DFT results

Q: What does MACE-MPA-0 (machine-learned potential) give for CaAuGa in Pnma ([001], [100] shear strain component = +5.4%)?
A: The strain energy is 3.825 meV per atom and the shearing stress is 1.044 GPa.